| Compound | Space group | Case | Functional | Number of broken bonds per unit area [per nm²] | Elastic stiffness C′_33 (x′_3 along the plane normal) [GPa] |
|---|---|---|---|---|---|
| Bi | No. 166 | cleavage along the (11-20) plane, A7 lattice, split between adjacent planes of atoms spaced 2.27 Å apart | r²SCAN | 12.3 | 71 |